Calculated properties

- a-SiO₂ (4.1 OH/nm²), reaction O-H* + O-Nb(OEt)4* → (O)2Nb(OEt)3* + EtOH (later ligand exchange; following O-H* + Nb(OEt)5 → O-Nb(OEt)4* + EtOH; the grafted Nb is bonded to one O and one OH of the surface), computational cell spanning 1.45 nm^2: transition-state theory on HSE06-D3(BJ)//r²SCAN+rVV10 (remark: r2SCAN+rVV10 missed its lab check on barriers; one patch of a glass that a learned potential made; the products lie above the transition state) barrier-crossing rate constant at 100 °C expressed as log10(k/s⁻¹) 8.9, barrier-crossing rate constant at 200 °C expressed as log10(k/s⁻¹) 9.6, barrier-crossing rate constant at 300 °C expressed as log10(k/s⁻¹) 10.1, barrier-crossing rate constant at 400 °C expressed as log10(k/s⁻¹) 10.4
- NH₂/NH-terminated β-Si₃N₄(101̄0) (4.5 NH₂ nm⁻², 4.5 NH nm⁻²), reaction NH2* + H2S → SH* + NH3 (surface group's replacement), 1.32 nm² simulation cell: transition-state theory on ωB97M-V//r²SCAN+rVV10 with a CCSD(T) cluster correction (remark: not checked against measurements; this method's largest rise lies between other states) base-10 logarithm of the rate constant (s⁻¹) at 100 °C, with an intermediate as the initial state -1.4, base-10 logarithm of the rate constant (s⁻¹) at 200 °C, with an intermediate as the initial state 1.5